Computed values

| crystal | symmetry | system | method | lowest zone-centre optic mode frequency (negative when imaginary) [1/cm] |
|---|---|---|---|---|
| MnCoTe (manganese cobalt telluride) | #216 | +3% strain applied along the [111] axis | DFT-PBEsol | 177.4 |